amorphous form of InGaZnO$_{4}$, O atom (bonded to 1 In, 1 Ga and 1 Zn; 3.31 Å from the defect) at an O vacancy holding two H (charge 0; as two H on metals; the missing O was bonded to 1 Ga and 2 Zn; nearest metals Zn at 1.5 Å, Zn at 2.7 Å, Zn at 2.8 Å, Zn at 3.5 Å and Ga at 3.5 Å) by HSE06 on r²SCAN geometries (remark: such values missed their lab check; a learned potential made the glass; the structure isn't a minimum in HSE06; includes a lasting rearrangement of the glass) → electric quadrupole coupling constant C_Q of the O-17 nucleus 4.94 MHz